In2Al3GaN2As4 (P1)
functional: r2SCAN
remark: doubtful: it includes the strain energy of another functional's geometry
formation energy: -0.47 eV/atom

BaAg2InSe4 (I-42m)
functional: PET-MAD-S 1.6 (machine-learned potential)
formation energy: -0.90 eV/atom

Ta3Mo (P21/m)
functional: PET-OMAD-S (machine-learned potential)
formation energy: -0.11 eV/atom

YPd2Sn (P63/mmc)
functional: HSE06
remark: doubtful: it includes the strain energy of another functional's geometry
formation energy: -1.07 eV/atom

Ca5MgSe6 (P-62m)
functional: PET-MAD-S 1.6 (machine-learned potential)
formation energy: -2.03 eV/atom

Mn2CuCoSe4 (P-42m)
functional: r2SCAN-L
remark: doubtful: it includes the strain energy of another functional's geometry
formation energy: -0.44 eV/atom

Mg5NbO6 (C2/m)
functional: r2SCAN
formation energy: -2.55 eV/atom

CsCaSbBr6 (P312)
functional: MACE-MPA-0 (machine-learned potential)
formation energy: -1.57 eV/atom

Sn4GeC3 (Cm)
functional: PBEsol
formation energy: 0.72 eV/atom

Ta4SeS7 (R3m)
functional: r2SCAN+D3(BJ)
formation energy: -1.22 eV/atom

TiAu3Zn2 (P4/mmm)
functional: HSE06
remark: doubtful: it includes the strain energy of another functional's geometry
formation energy: -0.33 eV/atom

Hf2Te3Se5 (Pm)
functional: HSE06
formation energy: -0.76 eV/atom

LaSc2In3 (P4/mmm)
functional: TM
remark: doubtful: it includes the strain energy of another functional's geometry
formation energy: -0.51 eV/atom

FrOsF6 (R-3)
functional: r2SCAN+D3(BJ)-ATM
remark: doubtful: it includes the strain energy of another functional's geometry
formation energy: -2.42 eV/atom

VCu3Ru5 (Imm2)
functional: HSE06
remark: doubtful: it includes the strain energy of another functional's geometry
formation energy: 0.11 eV/atom

Cd2HgZn2S5 (Cm)
functional: PBEsol
formation energy: -0.59 eV/atom

Zr2TaTe6 (C2/m)
functional: SCAN+rVV10
remark: doubtful: it includes the strain energy of another functional's geometry
formation energy: -0.71 eV/atom

Hf3Zr4TiN8 (P3m1)
functional: PBEsol
formation energy: -1.84 eV/atom

Hf4ZrC5 (I4/mmm)
functional: r2SCAN
formation energy: -1.12 eV/atom

TiNb5Mo6 (Immm)
functional: LDA
remark: doubtful: it includes the strain energy of another functional's geometry
formation energy: -0.11 eV/atom

Nb4PdPt3Ge4 (Pm)
functional: PBEsol
formation energy: -0.59 eV/atom

Bi4Ta2O11 (P-1)
functional: MACE-MPA-0 (machine-learned potential)
formation energy: -2.14 eV/atom

Sc6PdSi2 (P-62m)
functional: r2SCAN
formation energy: -0.62 eV/atom

KGeO6I (P312)
functional: r2SCAN+rVV10
formation energy: -1.26 eV/atom